Simulation summary

compound, system, method, remark, mean F-W ICOHP (added F bonded to 1 W) [eV], mean F-W bond order ICOBI (added F bonded to 1 W)
"F-covered W(100) at a coverage of 1.3 F atoms/nm², starting from the clean surface", cell area 0.80 nm², r2SCAN+rVV10, from a provisional projection; r2SCAN+rVV10's magnetism here may be an artefact, -5.91, 0.66